Simulation summary

PET-OMat-S (machine-learned potential) gives the (101) surface of Nb5Cu [P4/mmm] (12.4 Å film) a surface energy σ of 2.30 J/m².